BaCuSi (space group P-6m2), Mn substituting for Cu, 1 in 12 | DFT (r2SCAN) | ΔE_sub: 0.10 eV
Zr2BTe (space group P63/mmc) | PET-MAD-S 1.6 (machine-learned potential) | mean atomic volume: 19.3 Å³ per atom